Calculated properties

- Ti₃MoC₃N (space group R3m): HSE06 calculated band gap 0.00 eV
- tetragonal barium peroxide (space group I4/mmm), +1.5% uniaxial strain along [110], other dimensions held: r2SCAN+D4 calculated band gap 2.71 eV
- Mg4LaAg (space group P4/mmm), on the lattice of Mg4ScAg: HSE06 calculated band gap 0.00 eV
- CsScSeTe (space group R3m): HSE06 calculated band gap 1.65 eV
- NaAuO2 (space group Cmcm): PBE0 calculated band gap 3.70 eV
- 2H-WS2 (space group P63/mmc), at 4.5 GPa: mBEEF calculated band gap 0.98 eV; vs expt.: WS2 (P63/mmc) at ambient pressure: band gap = 1.32 eV (indirect, bulk)
- InGa₃Al₂As₆ (space group Pmm2): DD-r2SCANH calculated band gap 1.48 eV
- monoclinic zirconium molybdate (space group C2/c), -2.4% uniaxial strain along [010], other dimensions held: B1WC calculated band gap 4.30 eV
- zinc-blende Si₀.₅Ge₀.₅, +2.4% shear strain between [001] and [110]: GFN1-xTB (tight binding) calculated band gap 0.25 eV; vs expt.: Si0.5Ge0.5 (alloy, amorphous): optical gap = 1.45 eV (film, hydrogenated a-Si,Ge:H, about 50 at.% Ge, glow discharge, Tauc plot)
- Pt3TeSe5 (space group R3): rVV10 calculated band gap 0.00 eV
- Al₅P₃Bi₂ (space group R3m), on the lattice of Al5P3Sb2: BEEF-vdW calculated band gap 0.00 eV
- Al₅P₂AsSb₂ (space group R3m), -3% biaxial strain in the (0001) plane, other dimensions held: HSE06 calculated band gap 0.54 eV
- InGa₂BAs₄ (space group R3m), -2.4% biaxial strain in the (0001) plane: HISS (remark: doubtful) calculated band gap 0.53 eV
- MgCdSe2 (space group P-4m2), +0.75% biaxial strain in the (100) plane: LDA calculated band gap 1.24 eV
- InB₃As₄ (space group P4̄m2): PBEsol calculated band gap 0.00 eV
- HfNb₃Ru₂Zn₂ (space group I4mm): HSE06 calculated band gap 0.00 eV